We ran r2SCAN meta-GGA on LaAuZn$_{11}$ intermetallic in C2/m and found that its intensity reflection coefficient at 450 nm is 70 %, its intensity reflection coefficient at 550 nm is 71 %, its intensity reflection coefficient at 633 nm is 68 % and its intensity reflection coefficient at 650 nm is 68 %.

We ran r2SCAN+rVV10 on the niobium telluride NbTe$_3$ in P2$_1$/m and found that its intensity reflection coefficient at 450 nm is 47 %, its intensity reflection coefficient at 550 nm is 41 %, its intensity reflection coefficient at 633 nm is 41 % and its intensity reflection coefficient at 650 nm is 41 %.

When Y$_2$Ni$_4$Zn$_5$ intermetallic in Fmmm is calculated with r2SCAN meta-GGA, the intensity reflection coefficient at 450 nm is 54 %, the intensity reflection coefficient at 550 nm is 50 %, the intensity reflection coefficient at 633 nm is 55 % and the intensity reflection coefficient at 650 nm is 56 %.

When Ba$_2$Mg$_6$ZnGa intermetallic in R$\bar{3}$m is calculated with r2SCAN meta-GGA, the intensity reflection coefficient at 450 nm is 64 %, the intensity reflection coefficient at 550 nm is 67 %, the intensity reflection coefficient at 633 nm is 66 % and the intensity reflection coefficient at 650 nm is 66 %.

When the strontium palladium copper arsenide SrPdCuAs$_2$ in P4/nmm is calculated with r2SCAN meta-GGA, the intensity reflection coefficient at 450 nm is 25 %, the intensity reflection coefficient at 550 nm is 45 %, the intensity reflection coefficient at 633 nm is 58 % and the intensity reflection coefficient at 650 nm is 59 %.

When the zirconium nitride Zr$_3$N$_2$ in P$\bar{3}$m1 is calculated with r2SCAN meta-GGA, the intensity reflection coefficient at 450 nm is 52 %, the intensity reflection coefficient at 550 nm is 64 %, the intensity reflection coefficient at 633 nm is 54 % and the intensity reflection coefficient at 650 nm is 53 %.

We ran r2SCAN meta-GGA on Pt6Cu5Si in Cmmm and found that its intensity reflection coefficient at 450 nm is 57 %, its intensity reflection coefficient at 550 nm is 56 %, its intensity reflection coefficient at 633 nm is 59 % and its intensity reflection coefficient at 650 nm is 60 %.

We ran r2SCAN meta-GGA on Sc3Ag2Al in Cmmm and found that its intensity reflection coefficient at 450 nm is 44 %, its intensity reflection coefficient at 550 nm is 48 %, its intensity reflection coefficient at 633 nm is 52 % and its intensity reflection coefficient at 650 nm is 53 %.

We ran r2SCAN meta-GGA on La2Pd2SnP in P-6m2 and found that its intensity reflection coefficient at 450 nm is 39 %, its intensity reflection coefficient at 550 nm is 42 %, its intensity reflection coefficient at 633 nm is 42 % and its intensity reflection coefficient at 650 nm is 42 %.

We ran r2SCAN meta-GGA on HfFeIr intermetallic in Imma and found that its intensity reflection coefficient at 450 nm is 57 %, its intensity reflection coefficient at 550 nm is 56 %, its intensity reflection coefficient at 633 nm is 58 % and its intensity reflection coefficient at 650 nm is 58 %.

We ran r2SCAN meta-GGA on Nb4GaB in P4/mcc and found that its intensity reflection coefficient at 450 nm is 55 %, its intensity reflection coefficient at 550 nm is 58 %, its intensity reflection coefficient at 633 nm is 60 % and its intensity reflection coefficient at 650 nm is 60 %.

We ran r2SCAN meta-GGA on Mg$_8$IrZn$_2$ intermetallic in Imm2 and found that its intensity reflection coefficient at 450 nm is 70 %, its intensity reflection coefficient at 550 nm is 72 %, its intensity reflection coefficient at 633 nm is 74 % and its intensity reflection coefficient at 650 nm is 73 %.

When Ba2AuZn in P4/mmm is calculated with r2SCAN meta-GGA, the intensity reflection coefficient at 450 nm is 48 %, the intensity reflection coefficient at 550 nm is 45 %, the intensity reflection coefficient at 633 nm is 46 % and the intensity reflection coefficient at 650 nm is 51 %.

We ran r2SCAN meta-GGA on the lanthanum palladium platinum antimonide La$_2$Pd$_3$PtSb$_4$ in P$\bar{4}$m2 and found that its intensity reflection coefficient at 450 nm is 46 %, its intensity reflection coefficient at 550 nm is 50 %, its intensity reflection coefficient at 633 nm is 50 % and its intensity reflection coefficient at 650 nm is 49 %.

We ran r2SCAN+rVV10 on Ba$_4$SnTeI$_2$ in P2/m and found that its intensity reflection coefficient at 450 nm is 21 %, its intensity reflection coefficient at 550 nm is 22 %, its intensity reflection coefficient at 633 nm is 23 % and its intensity reflection coefficient at 650 nm is 22 %.

When VW4Mo in P-3m1 is calculated with r2SCAN meta-GGA, the intensity reflection coefficient at 450 nm is 54 %, the intensity reflection coefficient at 550 nm is 55 %, the intensity reflection coefficient at 633 nm is 58 % and the intensity reflection coefficient at 650 nm is 59 %.

When Ta$_3$Ru$_4$Ga intermetallic in P4/mmm is calculated with r2SCAN meta-GGA, the intensity reflection coefficient at 450 nm is 54 %, the intensity reflection coefficient at 550 nm is 53 %, the intensity reflection coefficient at 633 nm is 52 % and the intensity reflection coefficient at 650 nm is 51 %.

We ran r2SCAN meta-GGA on the erbium rhodium germanide Er$_4$Rh$_7$Ge$_6$ in Im$\bar{3}$m and found that its intensity reflection coefficient at 450 nm is 45 %, its intensity reflection coefficient at 550 nm is 57 %, its intensity reflection coefficient at 633 nm is 56 % and its intensity reflection coefficient at 650 nm is 55 %.

When Y$_2$PdAl$_8$ intermetallic in P4/mmm is calculated with r2SCAN meta-GGA, the intensity reflection coefficient at 450 nm is 60 %, the intensity reflection coefficient at 550 nm is 57 %, the intensity reflection coefficient at 633 nm is 55 % and the intensity reflection coefficient at 650 nm is 54 %.

We ran r2SCAN meta-GGA on ErIr3B2 in P6/mmm, no. 191 and found that its intensity reflection coefficient at 450 nm is 46 %, its intensity reflection coefficient at 550 nm is 57 %, its intensity reflection coefficient at 633 nm is 54 % and its intensity reflection coefficient at 650 nm is 52 %.

When Zr$_2$Ni$_9$Al intermetallic in P4/mmm is calculated with r2SCAN meta-GGA, the intensity reflection coefficient at 450 nm is 60 %, the intensity reflection coefficient at 550 nm is 60 %, the intensity reflection coefficient at 633 nm is 65 % and the intensity reflection coefficient at 650 nm is 66 %.

When Mg3Ag5Sn in P63/mcm is calculated with r2SCAN meta-GGA, the intensity reflection coefficient at 450 nm is 75 %, the intensity reflection coefficient at 550 nm is 77 %, the intensity reflection coefficient at 633 nm is 78 % and the intensity reflection coefficient at 650 nm is 78 %.

We ran r2SCAN+rVV10 on HfTeSe in P3m1 and found that its intensity reflection coefficient at 450 nm is 25 %, its intensity reflection coefficient at 550 nm is 48 %, its intensity reflection coefficient at 633 nm is 55 % and its intensity reflection coefficient at 650 nm is 54 %.

When TiNi$_2$Al$_3$ intermetallic in P4/mmm is calculated with r2SCAN meta-GGA, the intensity reflection coefficient at 450 nm is 45 %, the intensity reflection coefficient at 550 nm is 53 %, the intensity reflection coefficient at 633 nm is 56 % and the intensity reflection coefficient at 650 nm is 56 %.